DFT results

SnPtO4 [P2/m], neutral Sn vacancy (VSn), supercell of 24 atoms | SOGGA (remark: doubtful: the moment doesn't fit the electron count, so bands are partly filled on this k-mesh) | net spin magnetization integrated over the cell: 2.853 μB | largest atomic spin magnetic moment: 0.295 μB
Co6Cu [C2/m] | r²SCAN | speed of sound (longitudinal, polycrystalline): 6.035 km s⁻¹ | transverse wave speed c_T in a polycrystalline solid: 3.219 km s⁻¹ | θ_D^el: 482.9 K
Y2NiZn7 [P-4m2] | r²SCAN | lattice parameter a: 4.078 Å | lattice parameter c: 10.35 Å
LaGaSe2 [Pm] | GGA-PBEsol (remark: doubtful) | ε_s: 24.6